InZnLaCa (110) (F4̄3m, cubic), film 8.0 angstroms in thickness by r2SCAN meta-GGA → electron work function 3.42 eV
Y5SiSe5 (C2/m), (100) surface, 6.1 Å film by r2SCAN+SOC → electron work function 3.50 eV
Pt₂MnZr (100) (I4/mmm, tetragonal), film 10.0 angstroms in thickness by DFT (PBEsol) → electron work function 4.28 eV
Rh₂FeGe (100) (I4/mmm, tetragonal), film 5.9 angstroms in thickness by DFT (PBEsol) → electron work function 4.74 eV
Pd₂Pt₅Fe₅, (100) film, slab thickness of about 12 Å, indexed in the ordered cell, Fe atoms nearest the surface replaced with Ni by HSE06 hybrid DFT → electron work function 4.79 eV
HfZrSn (Pnma), (001) surface, 13.6 Å film by DFT (PBEsol) → electron work function 3.34 eV
InZr₄SiC₂ (112̄0) (P6̄m2, hexagonal), film 8.3 angstroms in thickness by TM → electron work function 3.01 eV
CuSc₃Mg₃Ge₂ (101̄0) (P6̄2m, hexagonal), film 12.1 angstroms in thickness by vdW-DF-C09 → electron work function 2.85 eV
PtCo₄Fe, (10-10) film, ~10 Å thick by r2SCAN meta-GGA → electron work function 4.32 eV
GaPdBa, (110) film, slab thickness of about 10 Å, indexed in the ordered cell, Ba atoms nearest the surface replaced with Ca by DFT (PBEsol) → electron work function 2.77 eV
MgYPt2Si2 (P-3m1), (11-20) surface, 10.5 Å film by r2SCAN meta-GGA → electron work function 4.25 eV
ZnRh₂Y₂ (010) (Immm, orthorhombic), film 11.6 angstroms in thickness by optB88-vdW → electron work function 3.19 eV
ZrTiMo2C4 (C2/m), (010) surface, 6.2 Å film by r2SCAN meta-GGA → electron work function 3.71 eV
Pd₂ZrBaSb₂ (112̄0) (P3̄m1, trigonal), film 6.8 angstroms in thickness by DFT (PBEsol) → electron work function 3.58 eV
Sn₃In, (0001) film, about 11 Å thick, with lead in place of the outermost indium by r2SCAN meta-GGA → electron work function 4.06 eV
IrNi3CuAl5 (P4mm), (110) surface, 4.1 Å film by HSE06 hybrid DFT → electron work function 4.80 eV
Mo₃TaTi (110) (Fmm2, orthorhombic), film 10.4 angstroms in thickness by r2SCAN+SOC → electron work function 3.85 eV
copper(II) orthovanadate, (001) film, about 12 Å thick, with sulfur in place of the outermost oxygen by r2SCAN meta-GGA (remark: doubtful) → electron work function 5.95 eV
ReUB₄ (010) (Cmmm, orthorhombic), film 4.6 angstroms in thickness by r2SCAN+SOC → electron work function 3.31 eV
RuMoNb₃ (001) (Cmcm, orthorhombic), film 9.0 angstroms in thickness by HSE06 hybrid DFT → electron work function 4.46 eV
Gd2CCl (R-3m), (11-20) surface, 7.3 Å film by HSE06 hybrid DFT → electron work function 2.48 eV
Al₂Hf₃ (100) (P4₂/mnm, tetragonal), film 11.2 angstroms in thickness by HSE06 hybrid DFT → electron work function 3.84 eV
CuAgCa₄N₂ (110) (Amm2, orthorhombic), film 7.1 angstroms in thickness by HISS → electron work function 3.40 eV
TaNb3O8 (Immm), (001) surface, 3.5 Å film by r2SCAN meta-GGA → electron work function 5.48 eV
Hf2Se (P63/mmc), (10-10) surface, 11.8 Å film by MGGAC → electron work function 4.23 eV
Zn₂RuTi₃, (101) film, thickness ≈ 9 Å, indexed as {310} in the underlying cubic cell by HSE12s → electron work function 3.79 eV
PtNiCu6 (C2/m), (010) surface, 9.1 Å film by HSE06 hybrid DFT (remark: doubtful: the k-mesh, or the interpolation on it, may be too coarse) → electron work function 4.76 eV
Ni2Si (Fm-3m), (111) surface, 12.1 Å film by r2SCAN meta-GGA → electron work function 4.53 eV [observed: Ni2Si (Pnma): work function = 4.94 eV]
TiHf₂N₃ (100) (P2₁/m, monoclinic), film 5.4 angstroms in thickness by r2SCAN meta-GGA → electron work function 3.89 eV
HfMgAs₂ (101̄0) (R3̄m, rhombohedral), film 6.6 angstroms in thickness by DFT-LDA → electron work function 4.99 eV
Al₅PtIr₄ (110) (P4/mmm, tetragonal), film 6.2 angstroms in thickness by HSE06 hybrid DFT → electron work function 5.00 eV
AlCu₂Y₃ (110) (P4/mmm, tetragonal), film 9.7 angstroms in thickness by r2SCAN meta-GGA → electron work function 3.37 eV